Simulation summary

| compound | symmetry | system | theory | remark | result |
|---|---|---|---|---|---|
| Sn3Si3N8 | Pm | -1.2% biaxial strain in the (010) plane | r2SCAN | - | longest distance from N to its first shell of neighbours 2.018 Å |
| Mo2NbCN2 | Pm | (001)-plane biaxial strain: -3.6% | PBEsol | - | longest distance from N to its first shell of neighbours 2.138 Å; strain normal to the (001) plane 4.284 % |
| gamma-TaNO | - | uniaxial [010] strain of +0.75% | PBEsol | - | longest distance from N to its first shell of neighbours 2.190 Å; mean transverse strain -0.224 % |
| HfWMo2N4 | P2/m | 2 GPa | PBE | - | longest distance from N to its first shell of neighbours 2.240 Å; change in volume -0.611 % |
| YScAl2N4 | Pmm2 | (001)-plane biaxial strain: -3% | PBE | - | longest distance from N to its first shell of neighbours 2.357 Å; strain normal to the (001) plane 1.463 % |
| W2VCrN4 | Pmm2 | - | PBE | - | longest distance from N to its first shell of neighbours 2.158 Å |
| Rb4NCl | C2/m | (001)-plane biaxial strain: -1.2% | PBEsol | - | longest distance from N to its first shell of neighbours 2.892 Å; strain normal to the (001) plane 0.596 % |
| ZrV4N5 | Immm | uniaxial [100] strain of -1.2% | r2SCAN | - | longest distance from N to its first shell of neighbours 2.242 Å; mean transverse strain 0.307 % |
| ordered Ta0.5Nb0.5N | Pmm2 | 1.5 GPa | PBEsol | - | longest distance from N to its first shell of neighbours 2.230 Å; change in volume -0.428 % |
| BN | Fmm2 | +2% uniaxial strain along [010] | rev-vdW-DF2 | - | longest distance from N to its first shell of neighbours 1.449 Å; mean transverse strain 0.002 % |
| ordered In0.5Ga0.5N | Cm | (010)-plane biaxial strain: -1.2% | PBEsol | - | longest distance from N to its first shell of neighbours 2.174 Å; strain normal to the (010) plane 0.984 % |
| TaNbCN | Pmm2 | +2.4% biaxial strain in the (010) plane | PBEsol | - | longest distance from N to its first shell of neighbours 2.321 Å; strain normal to the (010) plane -1.290 % |
| In2AlN2As | Pm | (010)-plane biaxial strain: -0.8% | PBEsol | - | longest distance from N to its first shell of neighbours 2.385 Å; strain normal to the (010) plane 0.596 % |
| TaMo5N6 | C2/m | (001)-plane biaxial strain: +3% | LDA | - | longest distance from N to its first shell of neighbours 2.216 Å; strain normal to the (001) plane -1.586 % |
| Hf2ZrTiN4 | Cmmm | 4 GPa | PBEsol | - | longest distance from N to its first shell of neighbours 2.265 Å; change in volume -1.364 % |
| Hf2Ti3Mo3N8 | Pm | +0.5% uniaxial strain along [001] | PBE | - | longest distance from N to its first shell of neighbours 2.575 Å; mean transverse strain -0.103 % |
| TiMoN | Imma | uniaxial [010] strain of -1% | PBEsol | - | longest distance from N to its first shell of neighbours 2.106 Å; mean transverse strain 0.392 % |
| TaVN2 | Pmm2 | uniaxial [100] strain of -2% | PBE | - | longest distance from N to its first shell of neighbours 2.170 Å; mean transverse strain 0.316 % |
| In5AlN6 | Cm | uniaxial [100] strain of +1.5% | PBEsol | - | longest distance from N to its first shell of neighbours 2.227 Å; mean transverse strain -0.455 % |
| Al2B3N5 | Cm | (001)-plane biaxial strain: -3% | PBE | - | longest distance from N to its first shell of neighbours 1.489 Å; strain normal to the (001) plane 0.817 % |
| ordered Si1.5Ge1.5N4 | Pm | (001)-plane biaxial strain: -1.5% | PBEsol | - | longest distance from N to its first shell of neighbours 1.849 Å; strain normal to the (001) plane 1.154 % |
| Mn5Co3N2 | Pmm2 | - | LDA | doubtful | longest distance from N to its first shell of neighbours 1.850 Å |
| B3NP2 | Imm2 | +1% biaxial strain in the (100) plane | PBEsol | - | longest distance from N to its first shell of neighbours 1.730 Å; strain normal to the (100) plane -0.254 % |
| ordered Ta0.4Nb0.6N | C2/m | 2 GPa | r2SCAN | - | longest distance from N to its first shell of neighbours 2.264 Å; change in volume -0.617 % |